DFT results

With DFT (r2SCAN), we obtain for TaBe12 [I4/mmm] a bare conduction-electron plasma energy E_p of 4.86 eV, a minimum unscreened plasma energy over polarizations of 4.39 eV, a lowest plasmon energy of 20.03 eV, a total solar absorptance of an opaque surface of 44 %, a luminous transmittance of a 10 nm thick film of 24 % and a bandwidth of hyperbolic dispersion of 0.00 eV. With DFT (r2SCAN), we obtain for Mg2GaAl [C2/m] a bare conduction-electron plasma energy E_p of 8.37 eV, a minimum unscreened plasma energy over polarizations of 7.85 eV, a lowest plasmon energy of 13.32 eV, a Q_LSP (−ε′/ε″) at 633 nm of 0.71, a total solar absorptance of an opaque surface of 19 % and a luminous transmittance of a 10 nm thick film of 11 %. With DFT (r2SCAN), we obtain for Rb2Mg5Pb3 [I4/mmm] a bare conduction-electron plasma energy E_p of 2.01 eV, a minimum unscreened plasma energy over polarizations of 0.50 eV, a lowest plasmon energy of 9.58 eV, a total solar absorptance of an opaque surface of 49 %, a luminous transmittance of a 10 nm thick film of 16 % and a bandwidth of hyperbolic dispersion of 0.18 eV. With DFT (r2SCAN), we obtain for WCo5 [P-62m] a bare conduction-electron plasma energy E_p of 3.99 eV, a minimum unscreened plasma energy over polarizations of 3.80 eV, a lowest plasmon energy of 15.51 eV, a total solar absorptance of an opaque surface of 37 %, a luminous transmittance of a 10 nm thick film of 13 % and a bandwidth of hyperbolic dispersion of 0.00 eV. With r2SCAN+rVV10, we obtain for TaSe [R-3m] a bare conduction-electron plasma energy E_p of 1.72 eV, a minimum unscreened plasma energy over polarizations of 0.66 eV, a lowest plasmon energy of 8.28 eV, a total solar absorptance of an opaque surface of 57 %, a luminous transmittance of a 10 nm thick film of 25 % and a bandwidth of hyperbolic dispersion of 0.00 eV. With DFT (r2SCAN), we obtain for Ti2NbV2B6 [Cmmm] a bare conduction-electron plasma energy E_p of 3.32 eV, a minimum unscreened plasma energy over polarizations of 2.84 eV, a lowest plasmon energy of 22.67 eV, a total solar absorptance of an opaque surface of 44 %, a luminous transmittance of a 10 nm thick film of 22 % and a bandwidth of hyperbolic dispersion of 0.00 eV. With DFT (r2SCAN), we obtain for perovskite-type LaRh3B a bare conduction-electron plasma energy E_p of 3.91 eV, a lowest plasmon energy of 13.12 eV, a total solar absorptance of an opaque surface of 49 %, a luminous transmittance of a 10 nm thick film of 17 % and a mean imaginary part of the interband dielectric function from 800 to 2500 nm of 13. Calculations on Fe3Rh [P4/mmm] with DFT (r2SCAN) yield a bare conduction-electron plasma energy E_p of 5.36 eV, a minimum unscreened plasma energy over polarizations of 5.30 eV, a lowest plasmon energy of 8.77 eV, a Q_LSP (−ε′/ε″) at 633 nm of 0.02, a total solar absorptance of an opaque surface of 38 % and a luminous transmittance of a 10 nm thick film of 20 %. Calculations on Sc3NSe [Cmcm] with DFT (r2SCAN) yield a bare conduction-electron plasma energy E_p of 3.28 eV, a minimum unscreened plasma energy over polarizations of 2.80 eV, a lowest plasmon energy of 16.44 eV, a Q_LSP (−ε′/ε″) at 633 nm of 0.09, a total solar absorptance of an opaque surface of 55 % and a luminous transmittance of a 10 nm thick film of 46 %. With DFT (r2SCAN), we obtain for CaPd2Ge [Cmcm] a bare conduction-electron plasma energy E_p of 4.47 eV, a minimum unscreened plasma energy over polarizations of 2.18 eV, a lowest plasmon energy of 11.49 eV, a Q_LSP (−ε′/ε″) at 633 nm of 0.37, a total solar absorptance of an opaque surface of 42 % and a luminous transmittance of a 10 nm thick film of 34 %. With DFT (r2SCAN), we obtain for Pd8AuGe2 [Immm] a bare conduction-electron plasma energy E_p of 4.48 eV, a minimum unscreened plasma energy over polarizations of 4.11 eV, a Q_LSP (−ε′/ε″) at 633 nm of 0.52, a total solar absorptance of an opaque surface of 34 %, a luminous transmittance of a 10 nm thick film of 26 % and a bandwidth of hyperbolic dispersion of 0.00 eV. Calculations on ZrAgAuIn [F-43m] with DFT (r2SCAN) yield a bare conduction-electron plasma energy E_p of 4.87 eV, a lowest plasmon energy of 12.13 eV, an interband transition threshold of 0.37 eV, a total solar absorptance of an opaque surface of 48 %, a luminous transmittance of a 10 nm thick film of 21 % and a mean imaginary part of the interband dielectric function from 800 to 2500 nm of 15.